Task: estimate the r2SCAN result for the (100) surface of Hf2Zr2C3 (space group C2/m) (ending in Zr over Hf and, on the other side, ending in C over Zr).
Answer: average surface energy 3.07 J m⁻² and average isotropic surface stress (positive = tensile) -0.5 N/m

Task: estimate the r2SCAN result for the (001) face of CaCo2GeSi (space group I4mm, No. 107) (Ca termination above Si and, on the other side, Ge termination above 2 Co).
Answer: average surface energy 1.27 J m⁻² and average isotropic surface stress (positive = tensile) 0.6 N/m

Q: What does r2SCAN+rVV10 give for the (101) face of Ag2HgGeSe4 (space group I-42m, No. 121) (a half-occupied layer of Hg termination above Se)?
A: The average surface energy is 0.37 J m⁻² and the average isotropic surface stress (positive = tensile) is 0.0 N/m.

Q: What does r2SCAN give for the (110) surface of Eu3Ag2 (space group P4/mbm) (ending in 2 Eu over Eu and, on the other side, ending in Eu over Ag)?
A: The average surface energy is 0.67 J m⁻² and the average isotropic surface stress (positive = tensile) is 0.6 N/m.

Task: estimate the r2SCAN result for the (001) surface of Ba2LaB18 (space group P4/mmm) (ending in Ba over B, 4 B, B and Ba and, on the other side, ending in B over 4 B, B and La).
Answer: average surface energy 2.31 J m⁻² and average isotropic surface stress (positive = tensile) -0.7 N/m

Q: What does r2SCAN give for the (0001) face of La5Sn3 (space group P6_3/mcm, No. 193) (2 La termination above La3Sn3 and, on the other side, La3Sn3 termination above 2 La)?
A: The average surface energy is 0.76 J m⁻² and the average isotropic surface stress (positive = tensile) is 0.3 N/m.

Task: estimate the r2SCAN result for the (100) surface of SrTiO3 (space group P4mm) (ending in SrO over TiO2 and, on the other side, ending in TiO2 over SrO).
Answer: average surface energy 1.24 J m⁻², E − E_VBM of occupied surface states 0.87 eV, unoccupied surface-state depth (Ec − Ess) 0.27 eV and average isotropic surface stress (positive = tensile) 1.9 N/m

Task: estimate the r2SCAN result for the (111) face of HfRuSb (space group F-43m, No. 216) (Sb termination above Ru and, on the other side, Hf termination above Ru).
Answer: average surface energy 1.49 J m⁻² and average isotropic surface stress (positive = tensile) 0.7 N/m

Q: What does r2SCAN give for the (10-11) face of Ti2FeNiSb2 (space group R3m, No. 160) (Ti termination above Sb and Fe and, on the other side, Ni termination above Sb)?
A: The average surface energy is 2.10 J m⁻² and the average isotropic surface stress (positive = tensile) is 1.5 N/m.

Q: What does r2SCAN give for the (10-11) face of BaPt5 (space group P6/mmm, No. 191) (Pt termination above Pt and BaPt2 and, on the other side, Pt termination above BaPt2)?
A: The average surface energy is 1.62 J m⁻² and the average isotropic surface stress (positive = tensile) is 1.5 N/m.

Task: estimate the r2SCAN result for the (010) face of Nb6O (space group C2/m, No. 12) (Nb2O termination above 2 Nb and, on the other side, 2 Nb termination above 2 Nb).
Answer: average surface energy 2.62 J m⁻² and average isotropic surface stress (positive = tensile) 1.0 N/m

Q: What does r2SCAN give for the (100) surface of Fe6GaSi (space group P4/mmm) (ending in Fe3Si over Fe3Ga and, on the other side, ending in Fe3Ga over Fe3Si)?
A: The average surface energy is 1.97 J m⁻² and the average isotropic surface stress (positive = tensile) is 2.0 N/m.

Task: estimate the r2SCAN result for the (001) face of Ta4MoFe (space group P4/mmm, No. 123) (Ta termination above Fe and, on the other side, Ta termination above Mo).
Answer: average surface energy 3.25 J m⁻² and average isotropic surface stress (positive = tensile) 3.0 N/m

Q: What does r2SCAN give for the (100) face of Ta3S5 (space group P1, No. 1) (S termination above S, Ta and S and, on the other side, TaS termination above S and TaS)?
A: The average surface energy is 0.94 J m⁻² and the average isotropic surface stress (positive = tensile) is 0.9 N/m.

Task: estimate the r2SCAN result for the (10-10) surface of C40 CrSi2 (space group P6222) (ending in Cr over 2 Si and, on the other side, ending in 2 Si over Si).
Answer: average surface energy 2.56 J m⁻² and average isotropic surface stress (positive = tensile) 3.2 N/m

Task: estimate the r2SCAN result for the (001) face of SrPtGe3 (space group I4mm, No. 107) (a half-occupied layer of Sr termination above Ge and, on the other side, a half-occupied layer of Sr termination above Pt).
Answer: average surface energy 1.07 J m⁻² and average isotropic surface stress (positive = tensile) 0.0 N/m